compound; symmetry; system; theory; remark; result
W2C3; Cmcm; -; r2SCAN; -; "D_calc 13.95 g/cm3; average nearest-neighbor distance ⟨dNN⟩ 1.871 Å; cell length a 2.827 Å; lattice parameter b 17.54 Å; lattice parameter c 3.876 Å; mean interatomic distance between carbon and its 2 nearest neighbouring atoms 1.904 Å"
MgLa2CoCd; P4/mmm; -; PBEsol; -; theoretical band gap Eg 0.0 eV
gadolinium trihydride (GdH3); P63/mmc; -; PBEsol; -; enthalpy of formation -0.7 eV atom⁻¹
Au1 Ga2 Pd1 Zr2; P-6m2; (1,1) superlattice; LAK; -; enthalpy of formation -0.6 eV atom⁻¹
NbCoNi4; F-43m; -; PET-OMat-S (machine-learned potential); -; bulk modulus K 210 GPa
Ba1 Cu6 Si2 Sr1; P21/m; (2,2) superlattice; r2SCAN; -; D(E) averaged from about 0.4 eV below to about 0.4 eV above EF 0.420 states/eV per atom
Bi1 In1 Sn1; P3m1; -; PBEsol; -; "cell length a 3.412 Å; lattice parameter c 8.270 Å; D_calc 8.812 g/cm3; average nearest-neighbor distance ⟨dNN⟩ 3.342 Å; mean interatomic distance between indium and its 12 nearest neighbouring atoms 3.387 Å"
Pt3Rh3Mg4In2; Pmma; 2 + 2 superlattice; PBEsol; -; "D(E) averaged from about 0.4 eV below to about 0.4 eV above EF 0.285 states/eV per atom; modulus of rigidity (Hill average) 62.68 GPa; VRH Young's modulus 164.0 GPa; VRH Poisson's ratio 0.308; polycrystalline longitudinal sound velocity 4.562 km/s; isotropic aggregate VS 2.402 km/s"
N1 Sc3 Zn1; Pm-3m; -; PET-MAD-S 1.6 (machine-learned potential); -; "modulus of rigidity (Hill average) 87.80 GPa; VRH Young's modulus 211.6 GPa; stiffness matrix element C11 235.2 GPa; stiffness matrix element C12 61.68 GPa; stiffness matrix element C44 88.50 GPa; VRH Poisson's ratio 0.205"
Nb2MoCu; P4/mmm; -; LDA; -; D(E) averaged from about 0.4 eV below to about 0.4 eV above EF 0.776 states/eV per atom
F1 S1 Sc1; P4/nmm; -; PET-MAD-S 1.6 (machine-learned potential); -; enthalpy of formation -3.1 eV atom⁻¹
Ga1 Ir3 Y2; R-3m; -; MACE-MPA-0 (machine-learned potential); -; "stiffness matrix element C44 36.02 GPa; VRH Poisson's ratio 0.355; polycrystalline longitudinal sound velocity 4.171 km/s; isotropic aggregate VS 1.980 km/s; Debye temperature ΘD from the average sound velocity 252.0 K"
Cs1 Ga1 K1 Pb2 Tl1; Pm; (2,2) superlattice; r2SCAN; -; "D_calc 6.309 g/cm3; average nearest-neighbor distance ⟨dNN⟩ 3.225 Å; cell length a 9.301 Å; lattice parameter b 4.912 Å; lattice parameter c 9.915 Å; conventional-cell β 90.07 degrees"
Bi1 Cd2 Cs2 P1; P4mm; -; r2SCAN; -; enthalpy of formation -0.4 eV atom⁻¹
Co1 Mn1 Si1; Pnma; -; LDA; -; theoretical band gap Eg 0.0 eV
Co1 In1 Mn2; F-43m; -; HSE06; not the ground state; largest single-site spin moment (m_max) 4.085 μ_B
RbGdSeS; P2/m; -; PBEsol+SOC; -; total magnetic moment per atom 1.7 μB per atom
Al2 Co1 Pt3; Cm; -; r2SCAN; -; "D(E) averaged from about 0.4 eV below to about 0.4 eV above EF 0.494 states/eV per atom; spin polarisation near the Fermi level -34.76 %; largest single-site spin moment (m_max) 1.716 μ_B"
Pd2NiPtSi2; P-4m2; 1 + 1 superlattice; HSE06; -; volume per atom 14 Å³/atom
Al1 Ga1 In2 Zr4; Cmmm; (2,2) superlattice; PBEsol; -; theoretical band gap Eg 0.0 eV
Be1 Ca2 H2 Mg1 Sb2; P3m1; (2,2) superlattice; PET-MAD-S 1.6 (machine-learned potential); -; volume per atom 20 Å³/atom
ZrIr2Sn; Cmcm; -; r2SCAN; -; enthalpy of formation -0.6 eV atom⁻¹
zinc-blende SiGe; F-43m; -; r2SCAN; -; "cell length a 5.544 Å; D_calc 3.927 g/cm3; average nearest-neighbor distance ⟨dNN⟩ 2.400 Å; mean interatomic distance between germanium and its 4 nearest neighbouring atoms 2.400 Å"
Ba1 Co2 Ga4 Mg2 Sr1; P4/mmm; (2,2) superlattice; SOGGA; -; enthalpy of formation -0.3 eV atom⁻¹